## V6GaSn (space group Pmna)
DFT (PBE) results
density: 7.07 g/cm³
energy above competing phases: 9 meV/atom
cohesive energy: 4.88 eV/atom
states at Fermi level: 1.62 per eV per atom

## K3CoS3 (space group C2/m)
DFT (r2SCAN) results
density: 2.31 g/cm³
energy above competing phases: 9 meV/atom
cohesive energy: 3.37 eV/atom

## NaY(CO3)2 (space group P222)
DFT (r2SCAN) results
density: 2.34 g/cm³
cohesive energy: 5.97 eV/atom

## FeAl (space group P4/mmm)
DFT (r2SCAN) results
density: 5.45 g/cm³
energy above competing phases: 44 meV/atom
cohesive energy: 4.33 eV/atom
states at Fermi level: 0.50 per eV per atom
measured: FeAl (Pm-3m): density = 5.56 g/cm³